Compound & Symmetry & Method & Remark & Result \\
\hline
BaIr2GeSi & P4/nmm & r2SCAN meta-GGA & - & magnetic moment 0.00 μB/atom \\
AcCe3Te2F8 & Pmc21 & r²SCAN+U & the magnetic order is undecided & largest atomic moment 0.96 μB; magnetisation 0.14 T; lead of parallel spins over the best other order 0.0 meV per magnetic atom \\